Calculated properties

formula & system & functional & remark & result \\
\hline
low-density amorphous structure of InGaZnO$_4$ at 5.53 grams per cubic centimetre & In atom (neighbours O at 2.15, 2.20, 2.23, 2.24 and 2.27 Å; H at 1.93 Å; nearest metal In at 3.15 Å; 1.93 Å from the defect) at interstitial H (charge -1; as H on metal; nearest metals In at 1.9 Å, In at 2.0 Å, In at 3.6 Å, In at 3.7 Å and In at 3.7 Å) & r2SCAN ΔSCF & not checked against measurements; a learned potential made the glass; usually not the lowest form at this charge; without the cell's charged background, about 0.2 eV higher per unit of positive charge & core-level In 3d binding-energy shift (relative to its element's mean in the defect-free film) -0.19 eV \\
amorphous SiO$_2$ film on amorphous InGaZnO$_4$ & In atom (bonded to 7 O at 2.07 to 2.48 Å; 6.4 Å into the amorphous InGaZnO4 from the interface) in a stack & r2SCAN ΔSCF on HSE06 geometries & atoms' shifts narrowly missed their lab check; one small model of the interface & core-level In 3d binding-energy shift (relative to the mean line inside the amorphous InGaZnO4) 0.05 eV \\
amorphous In-Zn oxide (In:Zn = 1:3) & In atom (neighbours O at 2.13, 2.14, 2.16, 2.21, 2.22 and 2.38 Å; nearest metal Zn at 3.02 Å), defect-free, quenched sample 2 & HSE06 ΔSCF on r2SCAN geometries & not checked against measurements; a learned potential made the glass & core-level In 3d binding-energy shift (relative to its element's mean in the defect-free film) -0.19 eV \\
amorphous 3:1:2 indium-gallium-zinc oxide & In atom (with a share of the trapped electrons; neighbours O at 2.13, 2.17, 2.39 and 2.42 Å; nearest metal Zn at 2.63 Å; 2.0 Å from the defect) at an O vacancy (charge 0; the missing O was bonded to 3 In and 1 Zn; nearest metals Zn at 1.5 Å, In at 2.0 Å, In at 2.4 Å, In at 2.7 Å and In at 3.4 Å) & LAK ΔSCF on r2SCAN geometries & not checked against measurements; a learned potential made the glass; includes a lasting rearrangement of the glass & core-level In 3d binding-energy shift (relative to its element's mean in the defect-free film) -0.44 eV \\
amorphous 5:1:3 indium-gallium-zinc oxide & In atom (with a share of the trapped electrons; neighbours O at 2.21, 2.21, 2.22, 2.22 and 2.27 Å; nearest metal In at 2.84 Å; 2.5 Å from the defect) at an O vacancy holding one H (charge -1; as H on metal; the missing O was bonded to 3 In and 1 Zn; nearest metals In at 1.9 Å, Zn at 2.3 Å, In at 2.3 Å, In at 2.5 Å and In at 3.7 Å) & r2SCAN ΔSCF & not checked against measurements; a learned potential made the glass; it may ionize in a larger cell; metals trap two of the electrons, and in HSE06 such forms are almost never as stable as charge +1; without the cell's charged background, about 0.2 eV higher per unit of positive charge & core-level In 3d binding-energy shift (relative to its element's mean in the defect-free film) -0.46 eV \\
amorphous 4:2:3 indium-gallium-zinc oxide & In atom (with a share of the trapped electrons; neighbours O at 2.15, 2.29 and 2.39 Å; nearest metal Zn at 2.67 Å; 1.36 Å from the defect) at an O vacancy (charge 0; the missing O was bonded to 1 In, 1 Ga and 1 Zn; nearest metals In at 1.4 Å, Zn at 1.9 Å, Zn at 2.7 Å, Ga at 3.1 Å and In at 3.4 Å) & HSE06 ΔSCF on r2SCAN geometries & not checked against measurements; a learned potential made the glass & core-level In 3d binding-energy shift (relative to its element's mean in the defect-free film) -0.30 eV \\
amorphous In-Ga oxide (In:Ga = 2:1) & In atom (neighbours O at 2.06, 2.07, 2.15, 2.21 and 2.38 Å; nearest metal In at 3.19 Å; 2.61 Å from the defect) at an O vacancy (charge +2; the missing O was bonded to 3 In and 1 Ga; nearest metals Ga at 2.1 Å, In at 2.2 Å, In at 2.6 Å, In at 2.6 Å and Ga at 3.3 Å) & HSE06 ΔSCF on r2SCAN geometries & not checked against measurements; a learned potential made the glass; without the cell's charged background, about 0.2 eV higher per unit of positive charge & core-level In 3d binding-energy shift (relative to its element's mean in the defect-free film) 0.79 eV \\
amorphous In-Zn oxide (In:Zn = 1:1) & In atom (with a share of the trapped electrons; neighbours O at 2.17, 2.18, 2.19, 2.49 and 2.53 Å; nearest metal Zn at 2.98 Å; 1.95 Å from the defect) at an O vacancy (charge 0; the missing O was bonded to 2 In and 2 Zn; nearest metals Zn at 1.6 Å, In at 2.0 Å, Zn at 2.1 Å, In at 2.3 Å and Zn at 3.4 Å) & HSE06 ΔSCF on r2SCAN geometries & not checked against measurements; a learned potential made the glass; it may ionize in a larger cell & core-level In 3d binding-energy shift (relative to its element's mean in the defect-free film) -0.13 eV \\